formula; system; method; remark; removal energy (at the easiest site found, with any ligands taken from the surface) [eV]
mixed H/I-terminated Si(100)-(2×1), made from the one-H-per-dimer-atom surface by replacing 6.8 H per nm² with I; removal of one surface atom as SiI(g), 1.18 nm² surface cell; rev-vdW-DF2//r2SCAN+rVV10; "not checked against measurements; an upper bound"; 5.06
H/Al(100) with 25.1 H atoms nm⁻² adsorbed on the originally clean surface; removal of one surface atom as AlH(g), 1.27 nm² surface cell; rev-vdW-DF2//r2SCAN+rVV10; "not checked against measurements; a rebuilt layer, which a real surface needn't reach; an upper bound"; 2.98
Cl/Cu(111) with 1.5 Cl atoms nm⁻² adsorbed on the originally clean surface; removal of one surface atom as CuCl(g), 0.66 nm² surface cell; r2SCAN+rVV10; "not checked against measurements; an upper bound"; 4.76
initially bare α-quartz SiO2(0001), closed by siloxane bridges, after adsorbing 2.8 HF per nm²; removal of one surface atom as H2O(g), 1.44 nm² cell; RPBE//r2SCAN+rVV10; "not checked against measurements; a rebuilt layer, which a real surface needn't reach; an upper bound"; 1.52
N-covered NiAl(110) at a coverage of 17.3 N atoms/nm², starting from the clean surface; removal of one surface atom as Ni(g), 0.92 nm² surface cell; RPBE//r2SCAN+rVV10; "not checked against measurements; a rebuilt layer, which a real surface needn't reach; an upper bound"; 4.13
initially bare Ag(111), after adsorbing 1.2 Cl per nm²; removal of one surface atom as AgCl(g), 0.86 nm² cell; rev-vdW-DF2//r2SCAN+rVV10; "not checked against measurements; an upper bound"; 3.30
Si0.5Ge0.5(100)-(2×1) with one H on each dimer atom, after exchanging 4.9 H per nm² for I; removal of one surface atom as SiI4(g), 1.23 nm² surface cell; RPBE//r2SCAN+rVV10; "not checked against measurements; an upper bound; one random arrangement of the alloy"; 2.57
AlN(10-10) from a bare start, with 4.3 N per nm² substituted, each by 3 F; removal of one surface atom as AlF3(g), 0.93 nm² surface cell; r2SCAN+rVV10; "not checked against measurements; a rebuilt layer, which a real surface needn't reach; an upper bound"; 3.94